FeMoV2 (F-43m) / DFT-r2SCAN (remark: doubtful) / magnetic moment 0.27 μ_B/atom